Calculated properties

a-In-Zn-O (cation ratio In:Zn = 5:1), O atom (bonded to 4 In; 2.69 Å from the defect) at interstitial H (charge -1; as H on metal; nearest metals In at 1.8 Å, In at 1.9 Å, In at 3.0 Å, In at 3.5 Å and Zn at 3.6 Å) by HSE06 on r²SCAN geometries (remark: such values missed their lab check; a learned potential made the glass; usually not the lowest form at this charge) -> oxygen-17 quadrupolar coupling C_Q -1.71 MHz
gaseous Mg(OH)(Me-amd)⁺, doublet, cation of: (N,N'-dimethylacetamidinato)(hydroxo)magnesium by ωB97X-D3(BJ) -> Mg partial atomic charge (Hirshfeld) 0.75 e, q_Hirshfeld(OH) -0.36 e, Hirshfeld fragment charge, N,N'-dimethylacetamidinato 0.61 e, net Hirshfeld spin population at the Mg site 0.02, Hirshfeld spin population of the OH ligand 0.00, Hirshfeld spin population on the N,N'-dimethylacetamidinato ligand 0.98